Calculated properties

Task: estimate the r2SCAN result for tetragonal ScZrSn [#129].
Answer: average QTAIM atomic volume of Sc 13.5 Å3, average QTAIM atomic volume of Zr 20.3 Å3 and average QTAIM atomic volume of Sn 37.6 Å3

Q: What does r2SCAN+rVV10 give for monoclinic C6H4BrNO2 [#14]?
A: The average QTAIM atomic volume of C is 8.9 Å3, the average QTAIM atomic volume of H is 4.5 Å3, the average QTAIM atomic volume of O is 17.0 Å3, the average QTAIM atomic volume of N is 14.3 Å3 and the average QTAIM atomic volume of Br is 33.2 Å3.

Task: estimate the r2SCAN+rVV10 result for orthorhombic CsK2PdO2 [#58].
Answer: average QTAIM atomic volume of Cs 35.5 Å3, average QTAIM atomic volume of K 20.2 Å3, average QTAIM atomic volume of Pd 31.1 Å3 and average QTAIM atomic volume of O 17.5 Å3

Task: estimate the r2SCAN result for monoclinic PrDyCrN4 [#11].
Answer: average QTAIM atomic volume of Pr 18.1 Å3, average QTAIM atomic volume of Dy 13.8 Å3, average QTAIM atomic volume of Cr 7.2 Å3 and average QTAIM atomic volume of N 14.9 Å3

Q: What does r2SCAN give for La3Rh7Zn2 [R-3m]?
A: The average QTAIM atomic volume of La is 20.0 Å3, the average QTAIM atomic volume of Rh is 18.5 Å3 and the average QTAIM atomic volume of Zn is 12.8 Å3.

Task: estimate the r2SCAN result for monoclinic Ta2Nb4Si3C3 [#15].
Answer: average QTAIM atomic volume of Ta 12.9 Å3, average QTAIM atomic volume of Nb 12.8 Å3, average QTAIM atomic volume of Si 18.3 Å3 and average QTAIM atomic volume of C 11.4 Å3

Q: What does r2SCAN give for Y3Cu4Si4 [Immm]?
A: The average QTAIM atomic volume of Y is 14.7 Å3, the average QTAIM atomic volume of Cu is 14.6 Å3 and the average QTAIM atomic volume of Si is 20.4 Å3.

Task: estimate the r2SCAN result for orthorhombic Ni5CuZn6 [#65].
Answer: average QTAIM atomic volume of Ni 12.2 Å3, average QTAIM atomic volume of Cu 11.9 Å3 and average QTAIM atomic volume of Zn 11.3 Å3

Q: What does r2SCAN give for monoclinic NiCu3Zn2 [#12]?
A: The average QTAIM atomic volume of Ni is 12.3 Å3, the average QTAIM atomic volume of Cu is 11.7 Å3 and the average QTAIM atomic volume of Zn is 11.8 Å3.

Q: What does r2SCAN give for SrSi2 [P4332]?
A: The average QTAIM atomic volume of Sr is 19.7 Å3 and the average QTAIM atomic volume of Si is 25.2 Å3.

Q: What does r2SCAN+rVV10 give for orthorhombic Ba2BeP2 [#72]?
A: The average QTAIM atomic volume of Ba is 28.4 Å3, the average QTAIM atomic volume of Be is 2.8 Å3 and the average QTAIM atomic volume of P is 36.3 Å3.

Q: What does r2SCAN+rVV10 give for orthorhombic Tl5GaS4 [#59]?
A: The average QTAIM atomic volume of Tl is 31.5 Å3, the average QTAIM atomic volume of Ga is 12.1 Å3 and the average QTAIM atomic volume of S is 29.7 Å3.

Task: estimate the r2SCAN result for La6MnGe2S14 [P3].
Answer: average QTAIM atomic volume of La 20.8 Å3, average QTAIM atomic volume of Mn 11.6 Å3, average QTAIM atomic volume of Ge 12.1 Å3 and average QTAIM atomic volume of S 27.6 Å3

Task: estimate the r2SCAN result for orthorhombic Hf2Zr3In [#26].
Answer: average QTAIM atomic volume of Hf 24.4 Å3, average QTAIM atomic volume of Zr 20.3 Å3 and average QTAIM atomic volume of In 26.7 Å3

Task: estimate the r2SCAN result for CaIrPt [Imma].
Answer: average QTAIM atomic volume of Ca 12.4 Å3, average QTAIM atomic volume of Ir 21.0 Å3 and average QTAIM atomic volume of Pt 21.1 Å3

Q: What does r2SCAN+rVV10 give for monoclinic C4H16Cl4CuN6 [#15]?
A: The average QTAIM atomic volume of Cu is 13.8 Å3, the average QTAIM atomic volume of C is 6.5 Å3, the average QTAIM atomic volume of N is 15.0 Å3, the average QTAIM atomic volume of H is 4.2 Å3 and the average QTAIM atomic volume of Cl is 31.5 Å3.

Q: What does r2SCAN+rVV10 give for orthorhombic Sr2PbSe3 [#71]?
A: The average QTAIM atomic volume of Sr is 19.4 Å3, the average QTAIM atomic volume of Pb is 26.2 Å3 and the average QTAIM atomic volume of Se is 38.3 Å3.

Task: estimate the r2SCAN+rVV10 result for mitrofanovite Pt3Te4.
Answer: average QTAIM atomic volume of Pt 20.2 Å3 and average QTAIM atomic volume of Te 26.3 Å3

Q: What does r2SCAN give for tetragonal U2Ir2Sn [#127]?
A: The average QTAIM atomic volume of U is 19.3 Å3, the average QTAIM atomic volume of Ir is 22.1 Å3 and the average QTAIM atomic volume of Sn is 23.0 Å3.

Q: What does r2SCAN give for tetragonal SrCa2Mg3 [#123]?
A: The average QTAIM atomic volume of Sr is 25.3 Å3, the average QTAIM atomic volume of Ca is 18.6 Å3 and the average QTAIM atomic volume of Mg is 45.6 Å3.

Task: estimate the r2SCAN result for orthorhombic ZrAuGaSn [#47].
Answer: average QTAIM atomic volume of Zr 15.1 Å3, average QTAIM atomic volume of Au 23.1 Å3, average QTAIM atomic volume of Ga 17.8 Å3 and average QTAIM atomic volume of Sn 21.1 Å3

Q: What does r2SCAN+U+rVV10 give for trigonal KSrMoCl6 [#163]?
A: The average QTAIM atomic volume of K is 21.4 Å3, the average QTAIM atomic volume of Sr is 19.2 Å3, the average QTAIM atomic volume of Mo is 14.1 Å3 and the average QTAIM atomic volume of Cl is 34.7 Å3.

Q: What does r2SCAN give for monoclinic Sr2ZrIrO6 [#14]?
A: The average QTAIM atomic volume of Sr is 16.1 Å3, the average QTAIM atomic volume of Zr is 9.8 Å3, the average QTAIM atomic volume of Ir is 11.8 Å3 and the average QTAIM atomic volume of O is 12.8 Å3.

Q: What does r2SCAN give for triclinic Fe7Al12 [#2]?
A: The average QTAIM atomic volume of Fe is 21.0 Å3 and the average QTAIM atomic volume of Al is 9.2 Å3.